First-principles data

formula; system; functional; remark; result
Si(111)-Cl surface; "reaction H2(g) + Cl* → H* + HCl(g) (exchange with a surface group; the two bonds swap partners) at a surface Si atom, surface supercell of 1.15 nm²"; HSE06-D3(BJ)//r2SCAN+rVV10; "not checked against measurements; a higher saddle may lie on the way"; "ΔE‡ (from the adsorbed state) 2.28 eV; E_TS relative to separated reactants 2.24 eV; E_a,rev (from adsorbed products) 1.72 eV"
methylated amorphous SiO2 with 2.8 × 10¹⁴ Si-CH3/cm² and 1.4 × 10¹⁴ OH/cm² (SiOCH model); reaction O-H* + MoOCl4 → O-MoOCl3* + HCl, supercell area of 1.45 nm²; rev-vdW-DF2//r2SCAN+rVV10; "r2SCAN+rVV10 missed its lab check on barriers; one patch of a glass that a learned potential made; the slab may have a lower form"; "barrier height measured from the adsorbed state 0.66 eV; E_TS relative to the separated reactants 0.00 eV"